First-principles data

HfNb<sub>2</sub>Cr<sub>2</sub>N<sub>5</sub> [R3m, no. 160], Mo atom occupying a Cr lattice site (Mo<sub>Cr</sub>) (site 1 of 2), 1 out of 8 by HSEsol => largest spin moment on one atom 2.527 μB
Mg<sub>2</sub>LaPd [Cmcm, no. 63] by GGA-PBEsol => bulk modulus 58 GPa
Rb<sub>2</sub>NiAs<sub>2</sub> [Cmcm, no. 63], neutral Rb-site vacancy (V<sub>Rb</sub>) (16-fold site), 30-atom cell, μ<sub>i</sub> = μ<sub>i</sub>(pure element) by optB88-vdW (remark: doubtful: it includes the strain energy of another functional's geometry) => formation energy 1.23 eV
Ba4Zn2In [R-3m], (0001) surface, 9.3 Å film by PET-OMAD-S (machine-learned potential) => surface energy 0.17 J/m²
Pt2CuGa [I4/mmm], (100) surface, 7.9 Å film by MS-PBEl => density of states within about 0.2 eV of the Fermi level 0.441 states/eV per atom
ordered Ga<sub>0.6</sub>Al<sub>0.4</sub>P [Imm2, no. 44], (010) face, d<sub>slab</sub> = 9.6 Å by PBEsol+D3(BJ) => ionization potential 5.55 eV
Zr<sub>3</sub>Ta<sub>5</sub>C<sub>8</sub> [Cm, no. 8], neutral Zr-site vacancy (V<sub>Zr</sub>) (site 3 of 3), 48-atom cell, μ<sub>i</sub> = μ<sub>i</sub>(pure element) by MACE-MPA-0 (machine-learned potential) => formation energy 6.48 eV
Te4O9 [R-3] by HSE06+D3(BJ) => theoretical widest gap near the Fermi level 3.573 eV, theoretical gap between filled and empty levels 3.573 eV
Au<sub>5</sub>Ag<sub>2</sub>In<sub>6</sub>Sb<sub>2</sub> [P1, no. 1], neutral In-on-Sb antisite (In<sub>Sb</sub>) (4-fold site), 30-atom supercell by GGA-PBEsol => density of states within about 0.4 eV of the Fermi level 0.335 states/eV per atom
Au2Al2STe3 [P1] by GGA-PBEsol => hole mass (harmonic mean over directions) 0.930 m_e
Ba<sub>2</sub>Mg<sub>2</sub>PbGe [Imma, no. 74] by HSE => formation energy -0.59 eV per atom
zinc tetracyanoborate, C_N× (site 2 of 2) in a sheet, 19-atom supercell by HSE (remark: doubtful) => ionization potential 10.80 eV
YCu<sub>2</sub>Zn [Pnma, no. 62] by GGA-PBEsol => bulk modulus 98 GPa
BaRh<sub>2</sub>Zn<sub>2</sub> [I4/mmm, no. 139], (100) face, d<sub>slab</sub> = 6.7 Å by r²SCAN => theoretical band gap 0.00 eV
Sr4PBr5 [C2/m] by HSE => formation energy -2.13 eV per atom
SrCa<sub>5</sub>S<sub>6</sub> [C2/m, no. 12], (010) face, d<sub>slab</sub> = 12.1 Å by r2SCAN+D3(BJ)-ATM => surface energy 1.18 J/m²